Computed values

formula & theory & remark & excess energy of Co on a substitutional site over the most favorable Co configuration there [eV] & energy of substitutional Co paired with an Ir-site vacancy, relative to the lowest-energy Co state there [eV] \\
\hline
bulk diffusion of Co in Ir & RPBE & the same calculation in r2SCAN missed its lab check & 0.00 & 1.58 \\